- Al atom inserted into amorphous La2Si2O7, Fermi level at mid-gap: DD-PBE0 on r2SCAN geometries (remark: not checked against measurements; a learned potential made the glass) ground-state charge state 3 e
- clean W(110), reaction [C2H3O2]* + Mo(C6H6)2 → [C2H3O2]Mo(C6H6)* + C6H6 at a full inhibitor layer of acetic acid (bound by AcOH → C2H3O2* + ½ H2; 7.4 per nm²), less one molecule per cell,, 1.48 nm² cell, gas at 10 Pa: transition-state theory on rev-vdW-DF2//r2SCAN+rVV10 (remark: not checked against measurements; a lower path may exist; a structure isn't fully relaxed; from a constrained structure, not a true saddle; the top may be a constrained point on the way into the layer; the true top may be higher; with estimated vibrations) log10 of the site-normalised net rate (s⁻¹) at 150 °C, parallel reactions not considered -33.3, log10 of the site-normalised net rate (s⁻¹) at 250 °C, parallel reactions not considered -27.1, log10 of the site-normalised net rate (s⁻¹) at 350 °C, parallel reactions not considered -22.8
- the gas-phase dissociative electron attachment e⁻ + Ru(CO)3(thf) → Ru(CO)3⁻ + THF, thf: tetrahydrofuran: r2SCAN-D4//ωB97X-D3(BJ) (remark: not checked against measurements) thermochemical threshold E_th(0 K) -0.67 eV
- amorphous Ga-Zn-O with Ga:Zn = 1:1, O atom (bonded to 1 Ga and 2 Zn; 2.93 Å from the defect) at an O vacancy holding two H (charge +2; as one H on metal and a hydroxyl; the missing O was bonded to 2 Ga and 2 Zn; nearest metals Ga at 1.8 Å, Zn at 2.6 Å, Zn at 2.9 Å, Ga at 3.0 Å and Zn at 3.1 Å): HSE06 on r2SCAN geometries (remark: such values missed their lab check; a learned potential made the glass) ¹⁷O C_Q 5.34 MHz
- gaseous ScBr: ωB97M(2)//PBE0-D3(BJ) (remark: a ground state's spin is unsure) energy of the triplet above the singlet -6.5 kJ/mol
- gaseous iPrOH, name: isopropanol: binary-encounter-Bethe (BEB) theory on Hartree-Fock orbitals with an ωB97M-V threshold (remark: not checked against measurements) electron impact energy at maximum σ_ion 82 eV
- dissociation of an isolated TeO2Br molecule into TeO2 and Br⁻ upon capture of a free electron: B2GP-PLYP-D3(BJ)//ωB97X-D3(BJ) (remark: not checked against measurements) thermochemical threshold E_th(0 K) -2.72 eV
- a-HfO2 slab with 6.7 surface OH per nm², tetrakis(tert-butoxo)hafnium adsorbed on a full inhibitor layer of acetylacetone (enol) (bound by Hacac + OH* → C5H7O2* + H2O; 3.3 per nm²), 1.19 nm² cell, gas at 10 Pa: transition-state theory on HSE06-D3(BJ)//r2SCAN+rVV10 (remark: not checked against measurements; crowded by its periodic images; one patch of a glass that a learned potential made; with estimated vibrations) log10 of the equilibrium fractional coverage by the intact molecule at 250 °C, ignoring reactions -7.5
- reaction SiOFBr(g) → SiOBr(g) + F(g): r2SCAN-D4//ωB97X-D3(BJ) (remark: not checked against measurements) 0 K bond dissociation energy 5.92 eV
- ionizing electron–Sc(NH2)2 collision producing Sc(NH2) + NH2⁺ + 2e in the gas phase: CCSD(T)//ωB97X-D3(BJ) (remark: not checked against measurements; spin-contaminated) thermochemical threshold E_th(0 K) 14.97 eV
- amorphous In-Zn-O with In:Zn = 1:3, Zn atom (bonded to 4 O; 3.35 Å from the defect) at interstitial H (charge -1; as H on metal; nearest metals Zn at 1.6 Å, Zn at 1.8 Å, Zn at 1.8 Å, Zn at 2.5 Å and Zn at 3.3 Å): r²SCAN (remark: such values missed their lab check; a learned potential made the glass; usually not the lowest form at this charge) electric quadrupole interaction constant C_Q(⁶⁷Zn) -17.5 MHz, EFG tensor asymmetry 0.62
- dried amorphous SiO2, with strained, exposed Si and 1.4 free OH per nm², reaction Mo(CO)6 → MoC6O6* (in which the surface's Si-O bond parts), 1.45 nm² cell, gas at 10 Pa: transition-state theory on rev-vdW-DF2//r2SCAN+rVV10 (remark: this method missed its lab check on sticking probabilities; one patch of a glass that a learned potential made; the product can fall back, so it assumes a further step that takes 1 s; the slab has a lower form; with estimated vibrations) log10 of the site-normalised net rate (s⁻¹) at 150 °C, parallel reactions not considered -12.6, log10 of the site-normalised net rate (s⁻¹) at 250 °C, parallel reactions not considered -12.6, log10 of the site-normalised net rate (s⁻¹) at 350 °C, parallel reactions not considered -12.7, log10 of the site-normalised net rate (s⁻¹) at 450 °C, parallel reactions not considered -12.7
- MeSO3H adsorbed on bare θ-TaN(0001), ending in Ta, coverage 1.12 per nm², reacted: split into CH3 (on Ta), S (on Ta), 2 × O (on Ta) and OH (on Ta), 1 S-C and 3 S-O bonds opened: r2SCAN+rVV10 (remark: this method missed its lab check; the surface is metastable, as it has a lower form; other products may be lower) reactive chemisorption energy, gas-phase reference (negative = exothermic) -16.46 eV
- one Na atom on free-standing pristine monolayer 1H-MoS2, at 6% biaxial tension: r2SCAN+rVV10 (remark: this method missed its lab check) E_sheet + E_free atom − E_sheet+atom at the most stable site 2.42 eV, ΔE_TS for atom permeation, referenced to the gas-phase atom 1.95 eV, energy at the most stable site relative to bulk Na -1.29 eV, transition-state energy of through-layer migration, bulk sodium as reference 3.08 eV
- gaseous trihydrido(trimethylamine)aluminium (AlH3(NMe3)), Al atom (bonded to 3 H and N), isolated molecule: HSE06 ΔSCF on r2SCAN+rVV10 geometries (remark: its lab check passed, but lacked some of these elements; its calibration, in a metal, may not carry over) Al 2p3/2 core-electron binding energy (CEBE) relative to vacuum after calibration to a single measured line 78.42 eV
- amorphous In-Ga-Zn-O (In:Ga:Zn = 2:1:2), O atom (bonded to 1 In, 1 Ga and 1 Zn; 3.28 Å from the defect) at an O vacancy (charge 0; the missing O was bonded to 1 In, 1 Ga and 1 Zn; nearest metals Ga at 1.6 Å, Zn at 1.6 Å, In at 2.0 Å, In at 3.5 Å and Ga at 3.6 Å): r²SCAN (remark: not checked against measurements; a learned potential made the glass; with the core hole its sign may differ) O 1s binding energy shift without final-state effects, relative to the O average in the defect-free film -0.36 eV, initial-state chemical shift of the O 1s XPS binding energy from the same atom's defect-free value -0.03 eV
- polar orthorhombic (space group No. 29) Hf0.5Zr0.5O2 co-substituted with Y (12.5% of cation sites) and Ti (6.25% of cation sites) plus compensating O-site vacancies (3.12% of O sites), stress-free, one quasi-random Hf13Zr13Y4Ti2O62 cell, single domain, axis 1 the long one and 3 along the polarization as counted from fluorite: r2SCAN+rVV10 (remark: not checked against measurements) e33 piezoelectric coefficient -0.68 C/m², e31 piezoelectric coefficient -0.61 C/m², e32 piezoelectric coefficient -0.69 C/m², e15 piezoelectric coefficient -0.02 C/m², e24 piezoelectric coefficient 0.74 C/m²
- α-Al2O3 (space group R-3c), interstitial O next to interstitial O, charge +1, spin 1/2, about C1 symmetry, nucleus: Al with 6 O at 1.77 to 1.98 Å, 1.77 Å from the atom with the most spin: r2SCAN on HSE06 geometries ²⁷Al quadrupolar coupling constant -12.2 MHz, atomic spin population (Voronoi partitioning) -0.005 electrons
- interfacial Mo at coincident Ru(0001)/3C-SiC(111) (Si-terminated), one solute atom per 0.76 nm², matched at 4:3 surface cells, rotated by 30°, SiC strained by 1.4% and 1.4%: GGA-PBEsol (remark: the same calculation in r2SCAN missed its lab check; an idealized interface, with no sites tried inside the SiC; includes a transfer of charge that parted faces wouldn't have) Rice-Wang change in cleavage work per impurity atom (negative when embrittling), impurity left on the SiC side of the cleaved interface 1.96 eV
- the aqueous oxidation of the Ge-Ge bond of GeF3-GeH3 (a cluster model of germanium) by H2O2, 3 further explicit waters, etchant at 1 mol/L, multistep oxidation: LC-ωPBE-D3(BJ)/SMD//B3LYP-D4 (remark: this method missed its lab check) ΔG_RC relative to isolated reactants (T = 25 °C) 29.3 kJ/mol, G_rel of TS1 (Ge-O formation, Ge-Ge scission, H transfer, T = 25 °C, isolated reactants as zero) 42.1 kJ/mol, Gibbs energy of the first intermediate relative to the separated reactants (with the bond broken and nothing in its place, 25 °C) 39.3 kJ/mol, G(INT2) − G(separated reactants) at 25 °C (bond cleaved, no new bond in its place) 45.1 kJ/mol, Gibbs energy of the third intermediate relative to the separated reactants (with the bond broken and nothing in its place, 25 °C) 41.6 kJ/mol, Gibbs energy of the fourth transition state relative to the separated reactants (Ge-O forms, O-O breaks and H transfer, 25 °C) 120.6 kJ/mol
- loss of H⁺ and H2O from [Cu(NH3)(H2O)2]⁺ to give [Cu(NH3)(OH)] in water: DLPNO-CCSD(T)/CBS//B3LYP-D4 plus ωB97M-V/SMD solvation with no outer waters and a literature proton hydration energy (remark: the same calculation in ωB97M-V/SMD missed its lab check; the method's mean absolute error on like measurements is 4.4 log units) ionisation constant pKa at 25 °C 5.4
- the gas-phase dissociative electron attachment e⁻ + GaH(AsH3) → GaH⁻ + AsH3: CCSD(T)//ωB97X-D3(BJ) (remark: not checked against measurements) thermochemical threshold E_th(0 K) 0.03 eV
- amorphous Ga-Zn-O with Ga:Zn = 5:1, Ga atom (bonded to 4 O at 1.80 to 1.92 Å), defect-free, quenched sample 1: HSE06 on r2SCAN geometries (remark: such values missed their lab check; a learned potential made the glass) ⁷¹Ga NMR quadrupolar coupling parameter C_Q 17.3 MHz
- dissociative electron ionisation of an isolated SiHCl3 molecule giving neutral SiHCl2, Cl⁺ and 2 outgoing electrons: r2SCAN-D4//ωB97X-D3(BJ) (remark: not checked against measurements) thermochemical threshold E_th(0 K) 17.63 eV
- non-crystalline InGaZnO4 formed by cooling at 270 kelvin per picosecond, In atom (bonded to 6 O at 2.02 to 2.37 Å), defect-free, quenched sample 3: r²SCAN (remark: such values missed their lab check, which had only other elements; a learned potential made the glass) ¹¹⁵In NMR quadrupolar coupling parameter C_Q -229 MHz, EFG tensor asymmetry 0.31
- anation of [MnF(H2O)5]⁺ by F⁻ to yield [MnF2(H2O)4] and H2O in aqueous medium: PBE0-D3(BJ)/SMD//B3LYP-D4 with 12 explicit outer waters (remark: the same calculation in ωB97M-V/SMD missed its lab check; the method's mean absolute error on like measurements is 2.2 log units) binding constant expressed as log10 K at 25 °C 0.7
- La3RuI3 (space group No. 11), r2SCAN structure, axes b < a < c: GGA-PBEsol (remark: without dispersion, so weakly bound layers or chains may lie too far apart; its Fermi surface is small, so slight doping could change this greatly; it has a gap, or nearly one, in some functional, so may be no metal) resistivity × mean free path (constant MFP, based on direction-averaged conductivity) 170 ×10⁻¹⁶ Ω m²
- Ru(0001), with a quarter layer of O in hcp hollows (2×2), after adsorbing 23.8 F per nm², reaction 1/2 F2(g) → F(surface), 1.01 nm² cell: RPBE//r2SCAN+rVV10 (remark: r2SCAN+rVV10 missed its lab check; a rebuilt layer, which a real surface needn't reach) average ΔE of reaction over the coverage range from zero to the present coverage -2.08 eV, interval-averaged reaction energy (coverage from 15.9/nm² to the current coverage) -2.06 eV
- Ru_6/RuO2(110) (clean surface), unreacted with the surface: GGA-PBEsol (remark: the same calculation in r2SCAN+rVV10 missed its lab check; the slab's magnetism may be an artefact) energy of the heaped or upright form less the flat-lying form -0.89 eV
- WC (space group No. 187), silver diffusion by exchange with a vacancy, on C's site, paired with a vacancy of C, rich limits set by the pure elements or spontaneous vacancies, ignoring other compounds: optB86b-vdW on r2SCAN geometries (remark: the same calculation in r2SCAN missed its lab check; an upper bound; diffusion in real samples may be far faster) E_a for diffusion, equilibrium c_v, W-rich 4.90 eV, E_a for diffusion, equilibrium c_v, C-rich 5.39 eV
- MoF5* on Si-terminated Mo5Si3(110): r2SCAN+rVV10//rev-vdW-DF2 (remark: the same calculation in rev-vdW-DF2 missed its lab check; some starts fell apart, so it may be short-lived) surface binding energy of the adsorbate, E_b (negative if bound) -2.86 eV, formation energy E_f with respect to solid molybdenum and gaseous HF and H2 -3.72 eV
- TiN(100) (clean surface), reaction BuSH → SBu* + H* (by S-H scission, with the H going to the surface's N; BuSH = butanethiol), 1.16 nm² cell: RPBE//r2SCAN+rVV10 (remark: not checked against measurements) ΔE, separated reactants → adsorbed products 0.32 eV